At the DFT (r2SCAN) level, an O vacancy with added H near the interface of Hf0.5Zr0.5O2/SiO2 on Si(001) (0.1 Å into the amorphous Hf0.5Zr0.5O2 from interface 2, the first interface of SiO2 with Hf0.5Zr0.5O2) (remark: one site in one model; the defect moves or rebonds away from this site; includes a wider rearrangement of the stack; a lower structure may be missing; not checked against measurements) shows an Eb (>0 bound) vs. interstitial H at 4.8 Å in a-Hf0.5Zr0.5O2, EF at Si mid-gap of -0.29 eV.